DFT-LDA predicts that Cs4Zn3CdAs4 (I-42m) (remark: doubtful: it includes the strain energy of another functional's geometry) has a ΔE_mix vs. P4/nmm CsCdAs and P4/nmm CsZnAs of 9.383 meV per atom.